Relaxed structures from a DFT study of the reaction O-H* + Y(MeCp)3 → O-Y(MeCp)2* + MeCpH (first ligand exchange) on hydroxylated α-Al2O3(0001), with 15.3 bridging OH per nm²

They can include metastable forms, forms that only their symmetry keeps from distorting, and reference structures, such as a clean host or a free molecule. Many lattices were held, and may come from another functional. Learned potentials proposed many of the starting structures, and made any amorphous part.

A slab (49 Al, 18 C, 42 H, 84 O and 1 Y atoms), relaxed in r2SCAN+rVV10 with the first 35 atoms held:
194
Lattice="12.5758 0 0 -6.2879 10.891 0 0 0 27.5" pbc="T T F"
Al 0.001 0 6
Al 8.085 1.556 6
Al 3.594 3.112 6
Al -0.897 4.668 6
Al 7.187 6.224 6
Al 2.696 7.78 6
Al -1.796 9.335 6
O 11.002 0.59 6.137
O 1.299 1.069 6.137
O 3.871 1.453 6.137
O 6.511 2.146 6.137
O 9.383 2.625 6.137
O -0.621 3.009 6.137
O 2.019 3.702 6.137
O 4.892 4.181 6.137
O 7.464 4.565 6.137
O -2.472 5.258 6.137
O 0.401 5.737 6.137
O 2.972 6.121 6.137
O 5.612 6.814 6.137
O -4.091 7.293 6.137
O -1.519 7.677 6.137
O 1.121 8.369 6.137
O 3.994 8.848 6.137
O 6.565 9.233 6.137
O -3.37 9.925 6.137
O -0.498 10.404 6.137
O 2.074 10.789 6.137
Al 5.391 1.038 7.002
Al 0.899 2.594 7.002
Al 8.984 4.149 7.002
Al 4.492 5.705 7.002
Al 0.001 7.261 7.002
Al -4.491 8.817 7.002
Al 3.594 10.373 7.002
Al 2.695 0.519 7.28
Al 10.78 2.074 7.277
Al 6.289 3.63 7.281
Al 1.797 5.186 7.28
Al -2.696 6.742 7.278
Al 5.393 8.3 7.279
Al 0.899 9.857 7.279
O 4.279 0.069 8.281
O 6.787 0.558 8.278
O 9.598 0.932 8.277
O -0.216 1.626 8.275
O 2.297 2.121 8.277
O 5.107 2.49 8.282
O 7.869 3.176 8.28
O 10.379 3.665 8.272
O 0.615 4.047 8.282
O 3.377 4.735 8.286
O 5.887 5.224 8.278
O 8.699 5.596 8.274
O -1.111 6.289 8.28
O 1.399 6.782 8.282
O 4.207 7.153 8.278
O 6.971 7.844 8.273
O -3.09 8.337 8.274
O -0.282 8.71 8.28
O 2.477 9.404 8.277
O 4.993 9.898 8.273
O -4.771 10.266 8.268
Al 0.01 0.003 9.145
Al -0.908 4.66 9.144
Al 2.698 7.787 9.142
Al 8.085 1.554 9.152
Al 3.595 3.108 9.156
Al 7.189 6.222 9.151
Al -1.799 9.335 9.152
Al 5.383 1.036 9.616
Al 0.895 2.588 9.611
Al 8.975 4.143 9.61
Al 4.498 5.705 9.606
Al -0.008 7.267 9.6
Al -4.487 8.82 9.606
Al 3.603 10.383 9.605
O 1.116 0.957 10.437
O -2.286 5.135 10.446
O 8.294 7.18 10.449
O 3.816 8.744 10.444
O 6.567 9.459 10.442
O 8.366 0.122 10.459
O 11.19 0.487 10.465
O 3.863 1.682 10.466
O 6.694 2.031 10.465
O 9.197 2.516 10.47
O -0.619 3.238 10.469
O 2.201 3.606 10.475
O 4.693 4.082 10.486
O 7.456 4.785 10.458
O 0.216 5.641 10.474
O 2.973 6.342 10.474
O 5.802 6.701 10.454
O -1.522 7.895 10.463
O 1.311 8.247 10.475
O -3.179 9.815 10.456
O -0.674 10.288 10.468
Al 1.792 5.201 11.337
Al 2.689 0.52 11.419
Al 10.775 2.067 11.412
Al 6.292 3.631 11.395
Al -2.722 6.723 11.373
Al 5.417 8.309 11.376
Al 0.918 9.856 11.371
Al -0.001 0.02 11.705
Al 8.055 1.574 11.722
Al 3.584 3.12 11.733
Al -0.911 4.675 11.708
Al 7.156 6.244 11.724
Al 2.734 7.804 11.707
Al -1.82 9.346 11.715
O -0.384 1.569 12.545
O 4.257 7.327 12.52
O 6.932 0.42 12.6
O 9.583 1.107 12.593
O 2.422 2.037 12.567
O 5.122 2.663 12.559
O 7.656 3.095 12.623
H 0.814 3.315 12.644
O -2.034 3.559 12.607
H 8.405 3.718 12.65
O 6.029 5.112 12.606
O 8.687 5.753 12.554
O -1.38 6.172 12.579
O 6.775 7.776 12.603
O -2.948 8.212 12.575
H 7.528 8.392 12.644
O -0.249 8.816 12.576
O 2.283 9.311 12.605
O 5.151 9.783 12.592
O -4.764 10.45 12.556
O -2.21 10.859 12.618
H 4.813 0.602 12.668
O 0.653 4.284 12.652
O 3.153 4.679 12.671
H 3.934 5.272 12.675
O 1.598 6.678 12.681
H -0.81 6.931 12.722
H 0.821 7.267 12.716
H 3.031 9.934 12.664
H 7.308 0.166 13.448
H 6.414 4.821 13.438
H 4.399 7.558 13.439
H 5.531 9.506 13.433
H 9.689 1.393 13.503
H -0.372 1.559 13.521
H 2.458 1.83 13.517
H 5.304 2.782 13.492
H -1.73 3.378 13.502
H 8.906 5.953 13.467
H -2.744 8.007 13.493
H -0.131 9.15 13.472
H -4.656 10.747 13.476
H 4.886 6.104 14.545
H -0.984 7.665 14.506
Y 1.744 5.241 14.652
H -0.961 4.976 14.753
H 3.042 8.114 14.873
H 4.241 2.554 15.278
C 4.117 6.18 15.302
H 11.89 0.208 15.373
C 1.528 0.556 15.422
C 0.146 0.901 15.45
C -0.838 7.101 15.415
H -4.347 10.442 15.366
H 4.213 0.797 15.47
C -0.656 5.681 15.523
C 3.178 7.229 15.485
C 2.286 1.709 15.645
C 0.048 2.273 15.673
C 3.771 1.73 15.827
H -0.869 2.826 15.844
C 1.375 2.809 15.771
H -1.285 9.678 16.116
C 3.895 5.226 16.318
H 1.598 3.64 16.446
H 4.477 4.33 16.485
C 2.392 6.907 16.618
C -0.899 7.652 16.696
H 4.058 1.855 16.879
C -0.64 5.391 16.921
H 1.565 7.487 17.005
C -1.032 9.105 17.015
C 2.845 5.68 17.152
H -0.564 4.407 17.366
H -0.11 9.535 17.427
C -0.778 6.59 17.622
H -1.822 9.293 17.75
H 2.48 3.963 18.411
C 2.429 5.056 18.446
H 1.414 5.344 18.718
H -0.774 6.699 18.701
H 3.1 5.383 19.248

A slab (49 Al, 18 C, 42 H, 84 O and 1 Y atoms), relaxed in r2SCAN+rVV10 with the first 35 atoms held:
194
Lattice="12.5758 0 0 -6.2879 10.891 0 0 0 27.5" pbc="T T F"
Al 0.001 0 6
Al 8.085 1.556 6
Al 3.594 3.112 6
Al -0.897 4.668 6
Al 7.187 6.224 6
Al 2.696 7.78 6
Al -1.796 9.335 6
O 11.002 0.59 6.137
O 1.299 1.069 6.137
O 3.871 1.453 6.137
O 6.511 2.146 6.137
O 9.383 2.625 6.137
O -0.621 3.009 6.137
O 2.019 3.702 6.137
O 4.892 4.181 6.137
O 7.464 4.565 6.137
O -2.472 5.258 6.137
O 0.401 5.737 6.137
O 2.972 6.121 6.137
O 5.612 6.814 6.137
O -4.091 7.293 6.137
O -1.519 7.677 6.137
O 1.121 8.369 6.137
O 3.994 8.848 6.137
O 6.565 9.233 6.137
O -3.37 9.925 6.137
O -0.498 10.404 6.137
O 2.074 10.788 6.137
Al 5.39 1.038 7.002
Al 0.899 2.594 7.002
Al 8.984 4.149 7.002
Al 4.492 5.705 7.002
Al 0.001 7.261 7.002
Al -4.49 8.817 7.002
Al 3.594 10.373 7.002
Al 2.695 0.519 7.279
Al 10.779 2.075 7.279
Al 6.289 3.631 7.28
Al 1.797 5.187 7.279
Al -2.695 6.742 7.279
Al 5.391 8.299 7.279
Al 0.899 9.855 7.28
O 4.276 0.066 8.28
O 6.788 0.559 8.277
O 9.598 0.931 8.279
O -0.216 1.623 8.28
O 2.296 2.115 8.276
O 5.107 2.487 8.276
O 7.869 3.179 8.28
O 10.38 3.67 8.276
O 0.615 4.044 8.277
O 3.377 4.734 8.279
O 5.889 5.227 8.277
O 8.7 5.6 8.277
O -1.113 6.291 8.279
O 1.398 6.783 8.278
O 4.209 7.155 8.276
O 6.97 7.846 8.28
O -3.093 8.338 8.277
O -0.282 8.711 8.278
O 2.478 9.402 8.28
O 4.991 9.895 8.277
O -4.774 10.267 8.278
Al 3.595 3.109 9.148
Al -0.898 4.666 9.147
Al 2.697 7.779 9.148
Al -1.795 9.334 9.15
Al 8.086 1.555 9.153
Al 7.188 6.222 9.151
Al -6.287 10.89 9.151
Al 5.389 1.038 9.608
Al 0.894 2.594 9.607
Al 8.979 4.149 9.609
Al 4.491 5.704 9.606
Al -0.002 7.263 9.607
Al -4.494 8.819 9.607
Al 3.59 10.376 9.609
O 8.358 0.121 10.463
O 11.186 0.479 10.467
O 1.112 0.966 10.464
O 3.868 1.676 10.459
O 6.694 2.033 10.465
O 9.196 2.518 10.462
O -0.624 3.234 10.461
O 2.202 3.586 10.464
O 4.707 4.072 10.458
O 7.461 4.791 10.461
O -2.288 5.148 10.461
O 0.215 5.631 10.461
O 2.972 6.348 10.457
O 5.795 6.702 10.465
O 8.296 7.188 10.462
O -1.521 7.902 10.461
O 1.302 8.255 10.471
O 3.807 8.744 10.461
O 6.564 9.459 10.461
O -3.186 9.813 10.464
O -0.684 10.298 10.463
Al 2.696 0.518 11.383
Al 10.778 2.075 11.393
Al 6.29 3.628 11.389
Al 1.801 5.185 11.376
Al -2.697 6.742 11.381
Al 5.392 8.299 11.383
Al 0.898 9.853 11.391
Al 12.554 0.024 11.719
Al 8.062 1.576 11.722
Al 3.576 3.128 11.712
Al -0.918 4.685 11.71
Al 7.162 6.242 11.719
Al 2.675 7.799 11.712
Al -1.818 9.355 11.716
O 6.936 0.442 12.606
H 4.825 0.6 12.644
O 9.604 1.102 12.567
O -0.425 1.544 12.627
O 2.459 1.999 12.62
O 5.112 2.659 12.566
O 7.659 3.098 12.621
O -2.054 3.564 12.591
H 8.414 3.713 12.648
O 0.622 4.214 12.565
O 3.179 4.661 12.597
O 6.034 5.112 12.602
H 3.942 5.266 12.623
O 8.705 5.772 12.566
O -1.316 6.216 12.61
O 1.562 6.659 12.615
H -0.566 6.837 12.639
O 4.213 7.33 12.571
O 6.763 7.766 12.622
O -2.946 8.223 12.602
H 7.519 8.38 12.644
O -0.283 8.884 12.581
O 2.274 9.318 12.619
O 5.145 9.779 12.608
H 3.024 9.94 12.648
O -4.768 10.44 12.566
O -2.219 10.878 12.621
H 0.322 2.167 12.651
H 2.893 1.687 13.42
H 6.404 4.833 13.444
H 2.006 6.344 13.409
H -2.553 7.94 13.432
H 5.553 9.496 13.431
H 7.308 0.176 13.452
H 9.77 1.344 13.479
H 5.269 2.908 13.478
H -1.739 3.309 13.463
H 0.763 4.482 13.475
H 8.845 6.029 13.478
H 4.37 7.641 13.464
H -0.154 9.199 13.479
H -4.604 10.716 13.468
H 2.463 3.699 14.636
H -1.603 5.325 14.616
H 1.533 8.247 14.639
H 3.752 5.962 15.217
H -0.308 3.044 15.291
H -1.012 8.11 15.517
C 2.644 4.073 15.636
C -1.444 4.949 15.622
C 1.214 8.167 15.673
C 3.333 5.276 15.942
C -0.755 3.758 15.975
C -0.124 8.122 16.137
Y 0.838 5.727 16.75
C -1.87 5.567 16.818
C 2.058 8.171 16.805
H 3.139 8.201 16.786
C 2.318 3.444 16.855
H -2.42 6.496 16.89
H 1.79 2.506 16.96
C 3.406 5.386 17.348
C -0.742 3.67 17.386
C -0.094 8.071 17.548
C 2.763 4.257 17.922
C -1.423 4.797 17.915
H 3.882 6.181 17.907
H -0.31 2.872 17.975
C 1.263 8.089 17.97
H -0.953 8.044 18.208
C 2.663 3.94 19.383
C -1.704 5.055 19.363
C 1.744 8.119 19.387
H 2.755 7.713 19.479
H 1.776 3.34 19.605
H -1.776 6.125 19.578
H 3.532 3.367 19.723
H -2.655 4.603 19.665
H 1.771 9.144 19.772
H -0.929 4.632 20.008
H 2.62 4.847 19.994
H 1.089 7.547 20.053

A slab (49 Al, 12 C, 34 H, 84 O and 1 Y atoms), relaxed in r2SCAN+rVV10 with the first 35 atoms held:
180
Lattice="12.5758 0 0 -6.2879 10.891 0 0 0 27.5" pbc="T T F"
Al 0.001 0 6
Al 8.085 1.556 6
Al 3.594 3.112 6
Al -0.897 4.668 6
Al 7.187 6.224 6
Al 2.696 7.78 6
Al -1.796 9.335 6
O 11.002 0.59 6.137
O 1.299 1.069 6.137
O 3.871 1.453 6.137
O 6.511 2.146 6.137
O 9.383 2.625 6.137
O -0.621 3.009 6.137
O 2.019 3.702 6.137
O 4.892 4.181 6.137
O 7.464 4.565 6.137
O -2.472 5.258 6.137
O 0.401 5.737 6.137
O 2.972 6.121 6.137
O 5.612 6.814 6.137
O -4.091 7.293 6.137
O -1.519 7.677 6.137
O 1.121 8.369 6.137
O 3.994 8.848 6.137
O 6.565 9.233 6.137
O -3.37 9.925 6.137
O -0.498 10.404 6.137
O 2.074 10.789 6.137
Al 5.391 1.038 7.002
Al 0.899 2.594 7.002
Al 8.984 4.149 7.002
Al 4.492 5.705 7.002
Al 0.001 7.261 7.002
Al -4.491 8.817 7.002
Al 3.594 10.373 7.002
Al 2.695 0.521 7.277
Al 10.78 2.077 7.279
Al 6.29 3.631 7.28
Al 1.796 5.189 7.28
Al -2.694 6.739 7.277
Al 5.389 8.298 7.278
Al 0.902 9.854 7.279
O 4.276 0.067 8.291
O 6.787 0.555 8.277
O 9.6 0.93 8.274
O -0.209 1.623 8.275
O 2.301 2.118 8.279
O 5.102 2.481 8.286
O 7.867 3.176 8.274
O 10.38 3.672 8.271
O 0.619 4.049 8.283
O 3.375 4.736 8.281
O 5.887 5.224 8.273
O 8.698 5.599 8.273
O -1.115 6.294 8.278
O 1.398 6.787 8.276
O 4.207 7.154 8.276
O 6.973 7.848 8.275
O -3.091 8.337 8.274
O -0.282 8.713 8.281
O 2.481 9.4 8.281
O 4.995 9.893 8.275
O -4.77 10.27 8.278
Al 0.002 0.003 9.145
Al 8.09 1.556 9.146
Al 3.59 3.121 9.149
Al 7.185 6.219 9.148
Al -1.794 9.326 9.146
Al -0.906 4.67 9.164
Al 2.698 7.777 9.157
Al 5.394 1.035 9.609
Al 0.896 2.61 9.609
Al 8.984 4.152 9.608
Al 4.491 5.709 9.611
Al -0.002 7.266 9.603
Al -4.497 8.805 9.596
Al 3.601 10.372 9.607
O -0.626 3.236 10.442
O 5.806 6.713 10.443
O 8.297 7.18 10.45
O 8.367 0.12 10.454
O 11.196 0.483 10.452
O 1.132 0.984 10.465
O 3.851 1.668 10.494
O 6.701 2.026 10.454
O 9.194 2.517 10.451
O 2.215 3.579 10.487
O 4.71 4.062 10.454
O 7.458 4.787 10.451
O -2.284 5.14 10.461
O 0.203 5.654 10.459
O 2.967 6.34 10.465
O -1.52 7.898 10.474
O 1.308 8.257 10.472
O 3.822 8.741 10.46
O 6.584 9.475 10.462
O -3.182 9.798 10.451
O -0.68 10.291 10.48
Al 2.699 0.473 11.323
Al 10.774 2.089 11.374
Al 6.311 3.632 11.385
Al 1.753 5.198 11.391
Al -2.719 6.714 11.378
Al 5.421 8.314 11.391
Al 0.927 9.848 11.372
Al -0.017 0.043 11.716
Al 8.067 1.572 11.712
Al 3.608 3.13 11.714
Al 7.15 6.242 11.718
Al 2.735 7.793 11.732
Al -1.813 9.338 11.715
Al -0.869 4.683 11.758
O 5.155 2.639 12.528
O 8.681 5.757 12.547
O 4.279 7.334 12.533
O 4.072 0.01 12.596
O 6.939 0.421 12.601
H 4.848 0.601 12.576
O 9.604 1.101 12.559
O -0.428 1.568 12.584
H 0.268 2.246 12.615
O 7.661 3.086 12.612
O -2.04 3.558 12.592
O 0.653 4.282 12.587
O 3.21 4.693 12.58
O 6.006 5.118 12.555
H 3.951 5.333 12.614
O -1.397 6.198 12.637
O 6.787 7.777 12.607
O -2.974 8.239 12.578
H 7.567 8.356 12.642
O -0.276 8.831 12.614
O 2.281 9.319 12.606
O 5.161 9.8 12.593
O -4.742 10.541 12.57
H 8.406 3.71 12.667
O 1.66 6.674 12.678
H -0.797 6.947 12.726
H 3.028 9.942 12.658
H 0.852 7.181 12.817
O 2.547 2.183 12.925
H 7.351 0.16 13.431
H 3.123 1.608 13.449
H 5.442 2.732 13.437
H -1.654 3.296 13.435
H 9.763 1.379 13.463
H 6.152 4.959 13.494
H 8.864 5.925 13.471
H 4.467 7.372 13.475
H -2.72 7.992 13.47
H -0.153 9.214 13.488
H 5.476 9.509 13.454
H -4.615 10.85 13.469
Y 1.806 4.118 14.384
H 4.555 4.016 14.478
H 3.216 6.405 14.561
H -0.485 1.827 14.99
H -1.418 4.38 15.073
C 4.28 4.57 15.367
C 3.608 5.836 15.4
C -0.069 2.65 15.558
C -0.552 3.98 15.589
H 0.215 6.84 15.899
C 1.071 2.588 16.395
C 0.28 4.741 16.449
H 1.664 1.706 16.606
C 4.714 4.289 16.68
C 3.655 6.293 16.733
C 0.108 6.192 16.78
C 1.279 3.874 16.947
H 5.255 3.402 16.992
H 3.231 7.224 17.092
H -0.884 6.384 17.2
C 4.342 5.351 17.52
H 0.857 6.511 17.506
H 2.098 4.167 17.591
C 4.582 5.436 18.995
H 5.331 4.707 19.314
H 4.939 6.428 19.29
H 3.673 5.241 19.578

A slab (49 Al, 12 C, 34 H, 84 O and 1 Y atoms), relaxed in r2SCAN+rVV10 with the first 35 atoms held:
180
Lattice="12.5758 0 0 -6.2879 10.891 0 0 0 27.5" pbc="T T F"
Al 0.001 0 6
Al 8.085 1.556 6
Al 3.594 3.112 6
Al -0.897 4.668 6
Al 7.187 6.224 6
Al 2.696 7.78 6
Al -1.796 9.335 6
O 11.002 0.59 6.137
O 1.299 1.069 6.137
O 3.871 1.453 6.137
O 6.511 2.146 6.137
O 9.383 2.625 6.137
O -0.621 3.009 6.137
O 2.019 3.702 6.137
O 4.892 4.181 6.137
O 7.464 4.565 6.137
O -2.472 5.258 6.137
O 0.401 5.737 6.137
O 2.972 6.121 6.137
O 5.612 6.814 6.137
O -4.091 7.293 6.137
O -1.519 7.677 6.137
O 1.121 8.369 6.137
O 3.994 8.848 6.137
O 6.565 9.233 6.137
O -3.37 9.925 6.137
O -0.498 10.404 6.137
O 2.074 10.789 6.137
Al 5.391 1.038 7.002
Al 0.899 2.594 7.002
Al 8.984 4.149 7.002
Al 4.492 5.705 7.002
Al 0.001 7.261 7.002
Al -4.491 8.817 7.002
Al 3.594 10.373 7.002
Al 2.695 0.52 7.277
Al 10.78 2.077 7.279
Al 6.29 3.632 7.28
Al 1.796 5.188 7.28
Al -2.694 6.739 7.278
Al 5.389 8.298 7.278
Al 0.902 9.854 7.279
O 4.276 0.067 8.29
O 6.787 0.555 8.277
O 9.6 0.93 8.273
O -0.209 1.623 8.275
O 2.301 2.118 8.279
O 5.102 2.481 8.285
O 7.867 3.177 8.274
O 10.38 3.672 8.272
O 0.619 4.049 8.283
O 3.375 4.736 8.281
O 5.886 5.224 8.273
O 8.698 5.599 8.273
O -1.115 6.294 8.278
O 1.398 6.786 8.276
O 4.207 7.154 8.276
O 6.973 7.848 8.275
O -3.092 8.337 8.275
O -0.282 8.713 8.28
O 2.481 9.4 8.281
O 4.995 9.893 8.275
O -4.77 10.27 8.278
Al 0.002 0.003 9.145
Al 8.09 1.556 9.145
Al 3.59 3.12 9.148
Al 7.185 6.219 9.148
Al -1.794 9.327 9.146
Al -0.906 4.669 9.165
Al 2.697 7.776 9.157
Al 5.394 1.035 9.608
Al 0.896 2.61 9.61
Al 8.984 4.152 9.608
Al 4.491 5.709 9.612
Al -0.002 7.265 9.603
Al -4.497 8.806 9.597
Al 3.6 10.371 9.606
O -0.625 3.236 10.443
O 5.806 6.712 10.444
O 8.367 0.12 10.453
O 11.196 0.482 10.451
O 1.132 0.983 10.465
O 3.853 1.669 10.491
O 6.702 2.026 10.454
O 9.194 2.517 10.451
O 2.214 3.58 10.489
O 4.711 4.063 10.454
O 7.458 4.788 10.45
O -2.284 5.14 10.462
O 0.202 5.652 10.462
O 2.967 6.339 10.466
O 8.297 7.181 10.45
O -1.52 7.898 10.474
O 1.308 8.257 10.47
O 3.822 8.74 10.46
O 6.584 9.474 10.462
O -3.182 9.8 10.452
O -0.68 10.291 10.478
Al 2.699 0.478 11.328
Al 10.773 2.088 11.372
Al 6.313 3.632 11.385
Al 1.751 5.198 11.398
Al -2.719 6.714 11.378
Al 5.42 8.313 11.392
Al 0.927 9.848 11.37
Al -0.017 0.042 11.715
Al 8.067 1.571 11.712
Al 3.61 3.131 11.709
Al 7.151 6.243 11.718
Al 2.735 7.792 11.731
Al -1.814 9.338 11.713
Al -0.871 4.683 11.76
O 5.156 2.639 12.527
O 8.681 5.758 12.547
O 4.277 7.332 12.535
O 4.075 0.009 12.597
O 6.939 0.421 12.601
H 4.853 0.598 12.576
O 9.604 1.1 12.559
O -0.429 1.567 12.578
H 0.266 2.247 12.608
O 7.662 3.086 12.612
O -2.04 3.557 12.594
O 0.649 4.282 12.599
O 3.206 4.686 12.586
O 6.008 5.118 12.556
H 3.944 5.329 12.624
O -1.397 6.199 12.636
O 6.786 7.777 12.608
O -2.973 8.238 12.579
H 7.566 8.357 12.642
O -0.276 8.832 12.611
O 2.28 9.319 12.605
O 5.16 9.799 12.594
O -4.743 10.539 12.571
H 8.408 3.709 12.667
O 1.659 6.675 12.673
H -0.795 6.947 12.717
H 3.028 9.942 12.657
H 0.852 7.182 12.818
O 2.55 2.168 12.908
H 7.354 0.159 13.429
H 3.128 1.598 13.437
H 5.439 2.732 13.437
H -1.647 3.294 13.433
H 9.764 1.379 13.462
H 6.169 4.955 13.491
H 8.865 5.927 13.471
H 4.458 7.376 13.478
H -2.714 7.989 13.469
H -0.152 9.222 13.482
H 5.479 9.508 13.453
H -4.618 10.843 13.471
Y 1.807 4.076 14.39
H 4.572 4.044 14.465
H 3.176 6.397 14.569
H -0.373 1.677 14.939
H -1.425 4.169 15.169
C 4.285 4.583 15.359
C 3.563 5.821 15.404
C 0.018 2.487 15.539
C -0.524 3.791 15.641
H -0.141 6.633 16.12
C 1.177 2.442 16.35
H 1.818 1.582 16.508
C 0.286 4.549 16.523
C 4.725 4.297 16.667
C 3.595 6.26 16.746
H 5.292 3.421 16.965
C 1.336 3.71 16.959
C 0.03 5.955 16.966
H 3.143 7.173 17.119
C 4.31 5.335 17.522
H 0.876 6.341 17.535
H 2.152 4.012 17.602
H -0.861 6.007 17.6
C 4.537 5.412 18.999
H 5.582 5.213 19.259
H 4.284 6.403 19.383
H 3.93 4.686 19.553

A slab (49 Al, 12 C, 34 H, 84 O and 1 Y atoms), relaxed in r2SCAN+rVV10 with the first 35 atoms held:
180
Lattice="12.5758 0 0 -6.2879 10.891 0 0 0 27.5" pbc="T T F"
Al 0.001 0 6
Al 8.085 1.556 6
Al 3.594 3.112 6
Al -0.897 4.668 6
Al 7.187 6.224 6
Al 2.696 7.78 6
Al -1.796 9.335 6
O 11.002 0.59 6.137
O 1.299 1.069 6.137
O 3.871 1.453 6.137
O 6.511 2.146 6.137
O 9.383 2.625 6.137
O -0.621 3.009 6.137
O 2.019 3.702 6.137
O 4.892 4.181 6.137
O 7.464 4.565 6.137
O -2.472 5.258 6.137
O 0.401 5.737 6.137
O 2.972 6.121 6.137
O 5.612 6.814 6.137
O -4.091 7.293 6.137
O -1.519 7.677 6.137
O 1.121 8.369 6.137
O 3.994 8.848 6.137
O 6.565 9.233 6.137
O -3.37 9.925 6.137
O -0.498 10.404 6.137
O 2.074 10.789 6.137
Al 5.391 1.038 7.002
Al 0.899 2.594 7.002
Al 8.984 4.149 7.002
Al 4.492 5.705 7.002
Al 0.001 7.261 7.002
Al -4.491 8.817 7.002
Al 3.594 10.373 7.002
Al 2.695 0.52 7.277
Al 10.78 2.077 7.279
Al 6.29 3.632 7.279
Al 1.796 5.188 7.281
Al -2.694 6.739 7.278
Al 5.389 8.298 7.278
Al 0.902 9.854 7.279
O 4.277 0.067 8.289
O 6.787 0.556 8.277
O 9.6 0.93 8.273
O -0.209 1.624 8.276
O 2.301 2.118 8.279
O 5.102 2.482 8.285
O 7.867 3.177 8.274
O 10.38 3.672 8.272
O 0.619 4.048 8.284
O 3.375 4.736 8.281
O 5.886 5.225 8.273
O 8.698 5.6 8.272
O -1.114 6.293 8.279
O 1.397 6.784 8.276
O 4.207 7.154 8.276
O 6.972 7.849 8.276
O -3.092 8.337 8.274
O -0.283 8.713 8.279
O 2.482 9.4 8.28
O 4.995 9.893 8.274
O -4.771 10.27 8.278
Al 0.001 0.003 9.145
Al 8.09 1.556 9.146
Al 3.591 3.121 9.145
Al 7.185 6.219 9.147
Al -1.794 9.326 9.145
Al -0.906 4.669 9.166
Al 2.696 7.775 9.155
Al 5.396 1.035 9.607
Al 0.896 2.611 9.611
Al 8.984 4.153 9.607
Al 4.489 5.711 9.613
Al -0.001 7.263 9.605
Al -4.498 8.807 9.597
Al 3.6 10.37 9.606
O -0.625 3.236 10.446
O 7.459 4.788 10.449
O 5.805 6.713 10.447
O 8.296 7.181 10.449
O 8.366 0.121 10.452
O 11.195 0.482 10.45
O 1.131 0.984 10.466
O 3.856 1.669 10.488
O 6.7 2.027 10.456
O 9.192 2.517 10.45
O 2.212 3.58 10.494
O 4.712 4.065 10.455
O -2.284 5.141 10.46
O 0.202 5.649 10.467
O 2.968 6.337 10.466
O -1.52 7.898 10.473
O 1.308 8.26 10.462
O 3.823 8.74 10.46
O 6.583 9.475 10.464
O -3.182 9.801 10.451
O -0.681 10.291 10.478
Al 2.699 0.479 11.324
Al 10.77 2.088 11.371
Al 6.316 3.634 11.386
Al 1.748 5.199 11.414
Al -2.72 6.714 11.376
Al 5.418 8.313 11.398
Al 0.927 9.847 11.367
Al -0.018 0.043 11.716
Al 8.065 1.571 11.714
Al 3.616 3.133 11.701
Al 7.152 6.245 11.716
Al 2.734 7.794 11.724
Al -1.814 9.337 11.713
Al -0.873 4.683 11.763
O 5.155 2.645 12.532
O 8.681 5.759 12.545
O 4.27 7.33 12.541
O 4.077 0.008 12.597
O 6.936 0.42 12.6
H 4.859 0.593 12.577
O 9.602 1.098 12.555
O -0.439 1.568 12.582
H 0.251 2.252 12.608
O 7.664 3.088 12.613
O -2.047 3.56 12.589
O 0.639 4.277 12.623
O 3.197 4.674 12.598
O 6.012 5.119 12.559
O -1.4 6.199 12.637
O 1.65 6.682 12.648
O 6.786 7.778 12.609
O -2.976 8.239 12.576
H 7.565 8.359 12.641
O -0.276 8.83 12.61
O 2.279 9.32 12.601
O 5.159 9.8 12.596
O -4.742 10.538 12.569
H 8.416 3.705 12.663
H 3.927 5.324 12.652
H -0.799 6.946 12.728
H 3.025 9.943 12.653
H 0.844 7.184 12.802
O 2.562 2.149 12.889
H 7.349 0.157 13.429
H 3.136 1.565 13.41
H 5.416 2.759 13.447
H -1.645 3.299 13.425
H 9.78 1.359 13.46
H 6.213 4.953 13.485
H 8.877 5.92 13.468
H 4.422 7.38 13.489
H -2.723 7.992 13.468
H -0.149 9.211 13.483
H 5.471 9.508 13.457
H -4.61 10.833 13.472
Y 1.821 3.942 14.387
H 4.617 4.187 14.511
H 2.971 6.372 14.535
H 0.209 1.095 14.977
H -1.385 3.246 15.218
C 4.243 4.7 15.389
C 3.376 5.843 15.394
C 0.433 1.982 15.554
C -0.394 3.127 15.641
H -0.732 5.954 16.062
C 1.569 2.213 16.362
H 2.396 1.531 16.521
C 0.221 4.066 16.508
C 4.685 4.494 16.71
C 3.321 6.304 16.729
C 1.435 3.494 16.949
C -0.336 5.393 16.917
H 5.345 3.698 17.039
H 2.752 7.161 17.074
H 0.433 6.003 17.396
C 4.127 5.487 17.537
H 2.167 3.985 17.577
H -1.16 5.271 17.627
C 4.308 5.611 19.017
H 5.361 5.52 19.303
H 3.952 6.58 19.375
H 3.762 4.839 19.571
